At the scalar-relativistic CCSD(T) level, the isolated neutral Os–Os diatomic system (lowest electronic state found, relative to the separate atoms) (remark: not checked against measurements; lacks spin-orbit coupling, which matters here) shows an interatomic potential energy U(r) at r = 1.1 Å of 176.5 eV, an interatomic potential energy U(r) at r = 1.2 Å of 105.8 eV, an interatomic potential energy U(r) at r = 1.3 Å of 62.37 eV, an interatomic potential energy U(r) at r = 1.4 Å of 35.42 eV, an interatomic potential energy U(r) at r = 1.5 Å of 18.93 eV and an interatomic potential energy U(r) at r = 1.6 Å of 8.953 eV.
At the transition-state theory on r2SCAN+rVV10 level, H2 adsorbed on bare Mo(110) (1.12 nm² cell, gas at 10 Pa) shows a log₁₀ of the equilibrium fractional surface coverage of the undissociated molecule at 250 °C, reactions excluded of -5.0.
At the B2GP-PLYP-D3(BJ)//ωB97X-D3(BJ) level, gaseous HfCp(NMe2) (name: (cyclopentadienyl)(dimethylamido)hafnium) (remark: not checked against measurements; spin-contaminated) shows an electron affinity (vertical) of 0.24 eV, an adiabatic electron affinity (AEA) of 0.33 eV and an anion vertical electron detachment energy (VEDE) of 0.35 eV.
According to DFT-r2SCAN, Pca2₁ Hf0.5Zr0.5O2 with 6.25% Ce on the cation sites ((001) film at +2% biaxial strain, one quasi-random Hf15Zr15Ce2O64 cell, single domain, axis 1 the long one and 3 along the polarization as counted from fluorite) (remark: not checked against measurements) has an elastic tensor component C44 of 82 GPa, an elastic tensor component C55 of 57 GPa and an elastic tensor component C66 of 94 GPa.
At the rev-vdW-DF2//r2SCAN+rVV10 level, the reaction NH2* + aniline → NHPh* + NH3 (surface group's replacement) on β-Si3N4(10-10) slab with 4.5 NH2 and 4.5 NH surface sites per nm² (1.32 nm² cell) (remark: not checked against measurements) shows an E(pre-reaction complex) − E(surface) − E(gas-phase reactant) of -0.82 eV, a reaction energy after byproduct desorption, relative to the separated reactants of -0.03 eV, a reaction energy ΔE at the best site sampled, with reactants and products at infinite separation of -0.33 eV, a reaction energy from isolated reactants to adsorbed products (before desorption) of -0.40 eV and a desorption energy of the gas-phase product of 0.37 eV.
According to optB88-vdW//rev-vdW-DF2, cyclo[CH(SiI)CHCHCHCH]* ⟶ cyclo[CH(Si)CHCHCHCH]* + I* on TaSi2(10-12) with Si termination (remark: not checked against measurements; the surface itself rearranges) has a surface reaction energy ΔE, each adsorbate in its own cell of -0.67 eV.
According to ωB97M-V//ωB97X-D3(BJ), gaseous ZrF4(OH2) (name: aquatetrafluorozirconium) (remark: not checked against measurements; probably too low, as the hole spreads too widely) has a VIE of 13.79 eV.
According to ωB97M-V//PBE0-D3(BJ), the gas-phase reaction Si(OtBu)4 + NH3 → Si(NH2)(OtBu)3 + tBuOH (remark: not checked against measurements) has a reaction enthalpy at 298 K of 61.0 kJ mol⁻¹, a reaction Gibbs free energy at 298 K and 1 bar of 45 kJ mol⁻¹, a reaction Gibbs free energy at 500 K and 1 bar of 31 kJ mol⁻¹ and a reaction Gibbs free energy at 700 K and 1 bar of 16 kJ mol⁻¹.
According to rev-vdW-DF2 on r2SCAN+rVV10 geometries, one Ne atom in a-C:H (36 at.% H, C96H54) (at one cell's lowest site, centred 2.38 Å from the nearest atom of the undisturbed glass, closest contact Ne to H 2.43 Å) (remark: not checked against measurements; the glass is a bond-switching model) has an E_sol (vs. free gas, < 0 if bound) of 0.03 eV.
At the transition-state theory on optB88-vdW//r2SCAN+rVV10 level, the reaction MoCl5 → MoCl4* + Cl* at a full inhibitor layer of pivalic acid (bound by tBuCOOH + OH* → C5H9O2* + H2O; 3.6 per nm²), less one molecule per cell, on OH-terminated amorphous Al2O3 (7.2 OH nm⁻²) (1.11 nm² cell, gas at 10 Pa) (remark: not checked against measurements; a surface atom is drawn up, over an unknown barrier; from a constrained structure, not a true saddle; in the adsorbed product the ligand only bridges to the surface; one patch of a glass that a learned potential made; other bonds change too; the constraint may raise the top; the slab has a lower form; with estimated vibrations) shows a log10 of the net turnover frequency in s⁻¹ at 250 °C, neglecting competing reactions of -1.3, a log10 of the net turnover frequency in s⁻¹ at 400 °C, neglecting competing reactions of -1.5 and a log10 of the net turnover frequency in s⁻¹ at 550 °C, neglecting competing reactions of -1.9.
At the DFT-r2SCAN level, (Ca, W) co-doped monoclinic ZrO2 (P21/c) with 6.25% Ca and 6.25% W on the cation sites (stress-free, one quasi-random Zr28Ca2W2O64 cell) (remark: not checked against measurements) shows an average high-frequency dielectric constant ε∞ of 4.91.
At the DFT-PBEsol level, tetragonal HfO2 (P42/nmc) whose O sites are 1.56% vacant, uncompensated (stress-free, Hf32O63 cell) (remark: the same calculation in r2SCAN+rVV10 missed its lab check; functionals disagree widely) shows a mean strain-clamped static permittivity, electronic plus ionic of 85.4, a lowest principal clamped static permittivity ε^S of 18.1, an ε2^S (static, ε1^S ≤ ε2^S ≤ ε3^S, principal values) of 115.4 and an ε_max^S (static, largest principal value) of 122.8.
At the HSE06 on r2SCAN geometries level, an O atom (bonded to 2 In and 1 Ga at 1.87 to 2.24 Å) in glassy InGaZnO4 (defect-free, quenched sample 3) (remark: such values missed their lab check; a learned potential made the glass) shows a ¹⁷O C_Q of 6.11 MHz.
At the TASK level, missing O atom with N added, near the boundary of amorphous Al2O3 on amorphous InGaZnO4 (5.1 Å into the amorphous Al2O3 from interface 1) (remark: one site in one model; the same calculation in HSE06 missed its lab check) shows a +1/0 CTL referenced to the VBM of amorphous InGaZnO4 of 0.32 eV and a 0/-1 CTL referenced to the VBM of amorphous InGaZnO4 of 1.32 eV.
According to DFT-PBEsol, a 4-atom Ir cluster on bare TiN(111), ending in Ti (unreacted with the surface) (remark: the same calculation in r2SCAN+rVV10 missed its lab check; includes a change of the slab's own moment; a larger cell may hold a lower, longer shape; the slab's magnetism may be an artefact) has an energy of the heaped or upright form less the flat-lying form of 3.40 eV.
According to DFT-r2SCAN, the Si-H pair (Si_Hf–H_i) in ferroelectric orthorhombic HfO2 (charge +1, C1 symmetry, atom: the defect's Si, with 6 O and 1 H as neighbours) has an on-site force constant along the stiffest axis (all other atoms fixed) of 27.2 eV/Å², an intermediate principal value of the onsite force-constant tensor Φii (all other atoms clamped) of 22.4 eV/Å² and an on-site force constant along the softest direction (all other atoms fixed) of 19.3 eV/Å².
According to rev-vdW-DF2//r2SCAN+rVV10, the reaction [C2H5O]* + MoO2Cl2 → Cl* + [C2H5O]MoO2Cl at a full inhibitor layer of ethanol (bound by EtOH → C2H5O* + ½ H2; 5.4 per nm²) on bare Co(0001) (1.47 nm² cell) (remark: not checked against measurements; the top may be a constrained point on the way into the layer) has a transition-state energy relative to the separated reactants of -0.04 eV.
According to vdW-DF2, SiMe2Cl2 adsorbed on Ir(111), with a quarter layer of O in fcc hollows (2×2) (coverage 0.98 per nm², intact) (remark: not checked against measurements; at best metastable, as a reacted form is lower in r2SCAN+rVV10) has a binding energy to the surface (negative if bound) of -0.53 eV.
According to HSE06-D3(BJ)//r2SCAN+rVV10, the ligand transfer F* + SiHCl(CH3)2 → Cl* + SiHF(CH3)2, which hands Cl to a top Si atom (originally bonded to 3 O and 1 F) on α-cristobalite SiO2(101) with 4.9 F per nm² (1.63 nm² cell) (remark: not checked against measurements) has an E_ads of the reactant prior to reaction (more negative = stronger binding) of -0.45 eV, a reaction energy ΔE = E(separated products) − E(separated reactants) of 0.12 eV, a reaction energy from the separated reactants to the adsorbed products, before desorption of -0.19 eV and a product desorption energy of 0.30 eV.
At the PBE0-D3(BJ) level, gaseous BHBr2 shows a μ of 0.33 D, a HOMO eigenvalue of -8.51 eV, a calculated HOMO-LUMO energy gap of 6.48 eV, a ZPVE of 36.2 kJ mol⁻¹, a molar entropy under standard conditions of pressure, 298 K of 291 J/(mol K) and a harmonic frequency of the strongest IR band of 1037 cm-1.
At the DFT-r2SCAN level, wurtzite GaN ((0001) film at +3% biaxial strain) (remark: not checked against measurements) shows a static dielectric constant perpendicular to c at fixed strain of 10.69 and a static dielectric constant along c at fixed strain of 10.96.
According to PBEsol on r2SCAN geometries, substitutional Al on the Mo site in amorphous Mo2C (mean over sites) (remark: not checked against measurements; a learned potential made the glass; sites were chosen for an easy hop of the host's atom) has a vacancy binding energy, Eb, with a neighbouring Mo vacancy (positive if attractive) of 0.25 eV, an Em into a neighbouring V_Mo of 0.32 eV and an excess activation energy of vacancy-mediated hopping over Mo's own (hop barrier difference less vacancy binding) of -0.98 eV.
According to ωB97M-V//ωB97X-D3(BJ), the gas-phase reaction Hf(CH3O)(MeCp)2(CH3) + Si(NH2)4 → Hf(NHSi(NH2)3)(CH3O)(MeCp)2 + CH4 (second reactant: a molecular model of an amino group; surface modeled: silicon nitride) has an Eckart tunneling correction factor for the highest transition state at 100 °C of 3.8, an Eckart tunneling correction factor for the highest transition state at 200 °C of 2.1, an Eckart tunneling correction factor for the highest transition state at 300 °C of 1.7 and an Eckart tunneling correction factor for the highest transition state at 400 °C of 1.4.
At the PBEsol + Boltzmann transport with a constant mean free path level, the Sr-Au-In compound SrAuIn [Pnma] (r2SCAN structure, axes b < a < c) (remark: not checked against measurements) shows a transverse Lorentz-force magnetoresistance Δρ/ρ (mean over three axes, B × MFP = 100 T nm) of 3.0 %, a transverse Lorentz-force magnetoresistance Δρ/ρ (mean over three axes, B × MFP = 1000 T nm) of 69 %, a longitudinal orbital MR ratio [ρ(B) − ρ(0)]/ρ(0) at Bℓ = 100 T nm, three-axis mean of 1.4 % and a longitudinal orbital MR ratio [ρ(B) − ρ(0)]/ρ(0) at Bℓ = 1000 T nm, three-axis mean of 23 %.